Calculated properties

With r²SCAN, we obtain for Sr6N3Cl2F in P-3m1, No. 164 (gap: HSE06, wavelength: 589, thickness: 500) a calculated Kane energy of the transition across the least direct gap of 0.54 eV.
Calculations on Sc4Ti3O12 in P-1 (gap: HSE06, wavelength: 589, thickness: 500) with r²SCAN yield a calculated Kane energy of the transition across the least direct gap of 0.02 eV.
Calculations on Zn2GaO2N in P6_3mc, No. 186 (gap: HSE06, wavelength: 589, thickness: 500) with r²SCAN yield a calculated Kane energy of the transition across the least direct gap of 3.73 eV.
With r²SCAN, we obtain for SrPbLa8Si6O26 in P3, No. 143 (gap: HSE06, wavelength: 589, thickness: 500) a calculated Kane energy of the transition across the least direct gap of 0.04 eV.
With r2SCAN+rVV10, we obtain for Re3Se4Cl in P-1, No. 2 (gap: G0W0, wavelength: 589, thickness: 500) a calculated Kane energy of the transition across the least direct gap of 0.81 eV.
Calculations on spinel CoFe2O4 in Fd-3m, No. 227 (gap: HSE06, wavelength: 589, thickness: 500) with r2SCAN+U yield a calculated Kane energy of the transition across the least direct gap of 0.11 eV.
Calculations on calcite-type AlBO3 (gap: HSE06, wavelength: 193, thickness: 500) with r²SCAN yield a calculated Kane energy of the transition across the least direct gap of 0.20 eV.
With r²SCAN, we obtain for benitoite-type BaSi4O9 (gap: G0W0, wavelength: 193, thickness: 500) a calculated Kane energy of the transition across the least direct gap of 0.08 eV.
Calculations on defect chalcopyrite MnGa2S4 (gap: HSE06, wavelength: 589, thickness: 500) with r²SCAN yield a calculated Kane energy of the transition across the least direct gap of 0.81 eV.